When an O atom (bonded to 2 Ga and 2 Zn; 3.21 Å from the defect) at interstitial H (charge -1; as H on metal; nearest metals Zn at 1.6 Å, Zn at 1.7 Å, Zn at 2.5 Å, Zn at 3.0 Å and Ga at 3.0 Å) in a-Ga-Zn-O (cation ratio Ga:Zn = 1:5) is calculated with HSE06 on r2SCAN geometries (remark: such values missed their lab check; a learned potential made the glass; usually not the lowest form at this charge; includes a lasting rearrangement of the glass), the ¹⁷O quadrupolar coupling constant C_Q is 3.17 MHz.
We ran LAK on r2SCAN geometries on an O atom (bonded to 1 Ga and 2 Zn; 2.97 Å from the defect) at interstitial H (charge -1; as H on metal; nearest metals Zn at 1.6 Å, Zn at 1.7 Å, Ga at 3.2 Å, Ga at 3.2 Å and Ga at 3.5 Å) in a-Ga-Zn-O (cation ratio Ga:Zn = 1:1) (remark: such values missed their lab check; a learned potential made the glass; usually not the lowest form at this charge; includes a lasting rearrangement of the glass) and found that its ¹⁷O quadrupolar coupling constant C_Q is 5.07 MHz.
We ran HSE06 on r2SCAN geometries on an O atom (bonded to 3 Ga and 1 Zn at 1.94 to 2.06 Å) in amorphous oxide with a metal composition of In:Ga:Zn = 1:2:1 (no defects, quench #8) (remark: such values missed their lab check; a learned potential made the glass) and found that its ¹⁷O quadrupolar coupling constant C_Q is 3.05 MHz.
When an O atom (bonded to 3 Ga at 1.86 to 1.89 Å) in a-Ga-Zn-O (cation ratio Ga:Zn = 2:1) (no defects, quench #5) is calculated with DFT-r2SCAN (remark: such values missed their lab check; a learned potential made the glass), the ¹⁷O quadrupolar coupling constant C_Q is 5.51 MHz and the quadrupole asymmetry parameter η is 0.21.
We ran DFT-r2SCAN on an O atom (of a hydroxyl; neighbours Ga at 2.00 Å (which has 5 O), In at 2.22 Å (6 O), In at 2.32 Å (5 O); H at 0.991 Å; 0.99 Å from the defect) at interstitial H (charge +1; as a hydroxyl; nearest metals Ga at 2.5 Å, Ga at 2.6 Å, In at 2.8 Å, Ga at 2.8 Å and In at 2.9 Å) in a-In-Ga-O (cation ratio In:Ga = 1:5) (remark: such values missed their lab check; a learned potential made the glass) and found that its ¹⁷O quadrupolar coupling constant C_Q is -5.00 MHz and its quadrupole asymmetry parameter η is 0.80.
We ran HSE06 on r2SCAN geometries on an O atom (bonded to 3 Ga; 2.74 Å from the defect) at an O vacancy (charge 0; the missing O was bonded to 1 In and 2 Ga; nearest metals In at 1.2 Å, Ga at 1.6 Å, Ga at 3.2 Å, Ga at 3.3 Å and Ga at 3.4 Å) in amorphous In-Ga-Zn oxide (In:Ga:Zn = 1:4:1) (remark: such values missed their lab check; a learned potential made the glass; includes a lasting rearrangement of the glass) and found that its ¹⁷O quadrupolar coupling constant C_Q is 6.09 MHz.
When an O atom (bonded to 4 In at 2.08 to 2.22 Å) in a-In-Ga-O (cation ratio In:Ga = 2:1) (no defects, quench #6) is calculated with DFT-r2SCAN (remark: such values missed their lab check; a learned potential made the glass; the sign means little, as η is near 1), the ¹⁷O quadrupolar coupling constant C_Q is -1.80 MHz and the quadrupole asymmetry parameter η is 0.96.
We ran DFT-r2SCAN on an O atom (bonded to 2 Ga and 1 Zn; 2.61 Å from the defect) at an O vacancy holding one H (charge +1; as H on metal; the missing O was bonded to 2 Ga and 1 Zn; nearest metals Ga at 1.8 Å, Ga at 2.2 Å, Zn at 2.4 Å, Ga at 2.9 Å and Ga at 3.1 Å) in a-Ga-Zn-O (cation ratio Ga:Zn = 5:1) (remark: such values missed their lab check; a learned potential made the glass) and found that its ¹⁷O quadrupolar coupling constant C_Q is 3.34 MHz and its quadrupole asymmetry parameter η is 0.64.
We ran LAK on r2SCAN geometries on an O atom (bonded to 3 Ga; 2.60 Å from the defect) at an O vacancy (charge +2; the missing O was bonded to 3 Ga; nearest metals Ga at 1.7 Å, Ga at 2.0 Å, Ga at 2.8 Å, Ga at 3.3 Å and Ga at 3.3 Å) in glassy Ga<sub>2</sub>O<sub>3</sub> (remark: such values missed their lab check; a learned potential made the glass; includes a lasting rearrangement of the glass) and found that its ¹⁷O quadrupolar coupling constant C_Q is 5.29 MHz.
We ran DFT-r2SCAN on an O atom (bonded to 3 In and 1 Zn; 2.75 Å from the defect) at an O vacancy holding one H (charge -1; as H on metal; the missing O was bonded to 1 In, 1 Ga and 2 Zn; nearest metals Zn at 1.8 Å, Zn at 1.9 Å, Ga at 2.1 Å, In at 2.4 Å and In at 3.4 Å) in amorphous oxide with a metal composition of In:Ga:Zn = 2:3:1 (remark: such values missed their lab check; a learned potential made the glass; metals trap two of the electrons, and in HSE06 such forms are almost never as stable as charge +1) and found that its ¹⁷O quadrupolar coupling constant C_Q is -1.29 MHz and its quadrupole asymmetry parameter η is 0.84.
We ran DFT-r2SCAN on an O atom (bonded to 1 Ga and 2 Zn; 3.12 Å from the defect) at an O vacancy with one H 2.9 Å away (charge -1; as H on metal; the missing O was bonded to 1 Ga and 3 Zn; the metals nearest to the vacant site are Zn at 1.7 Å, Ga at 1.7 Å, Zn at 1.7 Å, Zn at 2.6 Å and Zn at 2.9 Å) in amorphous oxide with a metal composition of In:Ga:Zn = 1:3:6 (remark: such values missed their lab check; a learned potential made the glass; metals trap two of the electrons, and in HSE06 such forms are almost never as stable as charge +1) and found that its ¹⁷O quadrupolar coupling constant C_Q is 4.56 MHz and its quadrupole asymmetry parameter η is 0.59.
We ran DFT-r2SCAN on an O atom (bonded to 4 In at 2.09 to 2.31 Å) in a-In-Zn-O (cation ratio In:Zn = 1:2) (no defects, quench #6) (remark: such values missed their lab check; a learned potential made the glass) and found that its ¹⁷O quadrupolar coupling constant C_Q is 2.08 MHz and its quadrupole asymmetry parameter η is 0.18.